DFT (PBEsol) run on breithauptite (NiSb), (10-12) surface plane, non-spin-polarized finished: work function Φ = 4.74 eV
r2SCAN meta-GGA run on ScV2N (P4/nmm), (001) surface finished: work function Φ = 2.93 eV
r2SCAN meta-GGA run on (010)-oriented Ga2 W1 surface (Cmcm, No. 63) finished: work function Φ = 4.31 eV
r²SCAN+rVV10 run on (11-22)-oriented Ge1 Te4 Zn2 surface (P-3m1, No. 164) finished: work function Φ = 4.95 eV
r2SCAN meta-GGA run on (213)-oriented Ge1 Ru4 Sn1 Ta2 surface (I41/amd, No. 141) finished: work function Φ = 4.28 eV
DFT-LDA run on (010)-oriented Be2 Si1 Ta3 surface (Cmcm, No. 63) finished: work function Φ = 3.95 eV
r2SCAN meta-GGA run on (02-21)-oriented Co1 Ni3 P8 surface (R-3, No. 148), non-spin-polarized finished: work function Φ = 5.11 eV
r2SCAN meta-GGA run on PtZn3 (P63/mmc), (10-13) surface finished: work function Φ = 4.50 eV